Within transition-state theory on optB88-vdW//r2SCAN+rVV10, the reaction [C5H9O2]* + Mo(CO)6 → [C5H9O2]Mo(CO)5* + CO at a full inhibitor layer of pivalic acid (bound by tBuCOOH + OH* → C5H9O2* + H2O; 2.8 per nm²) on a-SiO2 slab with 4.1 surface OH per nm² (1.45 nm² supercell, gas pressure 10 Pa) (remark: not checked against measurements; one patch of a glass that a learned potential made; the slab has a lower form; with estimated vibrations) is found to have a kB T² d ln k/dT for the reaction from the adsorbed state at 250 °C of 1.33 eV, a log10(k/s⁻¹) from the adsorbed state at 250 °C of -0.1, a log10 of the back-reaction rate constant in s⁻¹ at 250 °C of 9.0 and a log10 of the fraction of impinging molecules that react at 250 °C of -10.5.